{"compound": "indium telluride (In₂Te)", "space_group": "Cmcm, #63", "method": "HISS+SOC", "computed band gap Eg [eV]": 0.00}
{"compound": "cesium lithium thorium oxide (Cs₂Li₂ThO₄)", "space_group": "C2/m, #12", "method": "HSE06", "lowest Γ-point phonon frequency excluding acoustic modes (imaginary reported as negative) [cm⁻¹]": 37.78}
{"compound": "intermetallic LiPtGa", "space_group": "P6₃/mmc, #194", "method": "MS0", "enthalpy of formation [eV atom⁻¹]": -0.75}
{"compound": "calcium indium vanadium fluoride (CaInVF₆)", "space_group": "P312, #149", "system": "uniaxial [0001] strain of -2.25%, laterally clamped", "method": "HSE06", "computed band gap Eg [eV]": 3.37}
{"compound": "aluminum gallium titanium oxide (Al₃GaTiO₈)", "space_group": "Cm, #8", "method": "HSE06", "highest Γ-point phonon frequency of the simulation cell [cm⁻¹]": 892.7, "enthalpy of mixing ΔH_mix from the C2/m end members Ga₄TiO₈ and Al₄TiO₈ [meV per atom]": 7.418}
{"compound": "MgO (magnesium monoxide)", "system": "[111] axis strained uniaxially by +1.5%", "method": "optPBE-vdW", "total energy per atom referenced to zero strain [meV per atom]": 2.099, "stress along the uniaxial loading direction (positive for tension) [GPa]": 4.993}
{"compound": "V4MoAl", "space_group": "P4/mmm", "system": "at 2 GPa", "method": "r²SCAN", "atomic volume [Å³/atom]": 13.8}
{"compound": "CsLiGeF₆", "space_group": "P312, #149", "system": "(0001) in-plane biaxial strain of -1.5%", "method": "HSE06", "remark": "without LO-TO splitting", "ω_max(Γ) [cm⁻¹]": 617}
{"compound": "niobium platinum silicide (NbPtSi)", "space_group": "P4/nmm, #129", "method": "TPSS", "near-Fermi-level density of states (DOS, window half-width ≈ 0.2 eV) [states/eV per atom]": 0.506}
{"compound": "CaFeCoSi2", "space_group": "I-4m2", "method": "rVV10", "atomic volume [Å³/atom]": 15.3}
{"compound": "tantalum germanide (TaGe)", "space_group": "Fdd2, #43", "method": "HSE06", "near-Fermi-level density of states (DOS, window half-width ≈ 0.4 eV) [states/eV per atom]": 0.648}
{"compound": "RhAg4", "space_group": "I4/m", "system": "-2.4% uniaxial strain along [001]", "method": "HSE06", "near-Fermi-level density of states (DOS, window half-width ≈ 0.2 eV) [states/eV per atom]": 0.283, "total energy per atom referenced to zero strain [meV per atom]": 1.591, "stress along the uniaxial loading direction (positive for tension) [GPa]": -1.247}